Task: estimate the HSE06 result for the (001) face of V2TiO5 in Cmcm, No. 63 (9.7 Å film).
Answer: magnetic moment 0.50 μB per atom

Q: What does PBEsol give for Ru2CoNi2Al3 in R3m?
A: The magnetic moment is 0.31 μB per atom.

Q: What does r2SCAN give for Fe5Ag2Pt2Ni in Pmm2, No. 25?
A: The magnetic moment is 1.65 μB per atom.

Q: What does r2SCAN+rVV10 give for Nb2RuCo3 in P6_3/mmc, No. 194?
A: The magnetic moment is 0.76 μB per atom.

Task: estimate the PBEsol result for CoPdNi3 in R3m, No. 160.
Answer: magnetic moment 0.78 μB per atom

Task: estimate the PBEsol result for CrCo5 in Pm, No. 6 (remark: doubtful: it relaxed to a cell whose proportions differ from the given one's by over 8%).
Answer: magnetic moment 0.75 μB per atom

Task: estimate the EV93 result for a (110) surface slab of Zr2MnRh (about 11 Å thick, with Ti for the outermost Mn).
Answer: magnetic moment 0.20 μB per atom

Q: What does HSE06 give for the (110) surface of RuNbO4 in I41md (4.8 Å film)?
A: The magnetic moment is 0.17 μB per atom.

Task: estimate the PBEsol result for Na2MgCoF6 in R3, No. 146.
Answer: magnetic moment 0.30 μB per atom

Q: What does HSE03 give for RaMnSbF in P4/nmm (remark: not the ground state)?
A: The magnetic moment is 1.23 μB per atom.

Q: What does WC give for InFeTa2O8 in Cm, No. 8?
A: The magnetic moment is 0.42 μB per atom.

Q: What does r2SCAN give for the (110) surface of Co5CuGa4 in P4/mmm (8.0 Å film)?
A: The magnetic moment is 0.69 μB per atom.

Q: What does HSE06+D3(BJ) give for a sheet of Hf2VSnS8 in P2/m (2 layers)?
A: The magnetic moment is 0.08 μB per atom.

Task: estimate the HSE06 result for a (100) surface slab of Ru4Ir4Co (about 8 Å thick (on the ordered crystal's own axes), with Pt for the outermost Ir).
Answer: magnetic moment 0.36 μB per atom

Task: estimate the r2SCAN result for the (11-20) face of RhCoPt2 in R-3m, No. 166 (9.4 Å film).
Answer: magnetic moment 1.00 μB per atom

Q: What does r2SCAN give for the (11-20) face of CoPt2Pd in R-3m, No. 166 (5.4 Å film)?
A: The magnetic moment is 0.87 μB per atom.

Task: estimate the HSE06 result for Fe5Co2Rh in I4/mmm, No. 139.
Answer: magnetic moment 2.41 μB per atom

Task: estimate the HISS result for a free-standing 2D crystal of Ti2MnTe6 in C2/m, No. 12 (2 layers).
Answer: magnetic moment 0.39 μB per atom

Q: What does PBEsol give for L12 Fe3Pd?
A: The magnetic moment is 2.07 μB per atom.

Q: What does HSE06 give for the (001) face of europium dihydride (EuH2) in Pnma, No. 62 (3.5 Å film)?
A: The magnetic moment is 2.33 μB per atom.

Task: estimate the r2SCAN result for RuIr4Co3 in P4/mmm, No. 123.
Answer: magnetic moment 0.93 μB per atom

Task: estimate the PBEsol result for the (100) face of Mg4NiO5 in C2/m, No. 12 (17.1 Å film).
Answer: magnetic moment 0.20 μB per atom

Task: estimate the BLYP result for the (110) surface of Zr2Ti2CrN5 in I4/mmm (8.7 Å film).
Answer: magnetic moment 0.30 μB per atom

Task: estimate the r2SCAN+rVV10 result for the (100) face of Co2PtNi in I4/mmm, No. 139 (5.4 Å film).
Answer: magnetic moment 1.35 μB per atom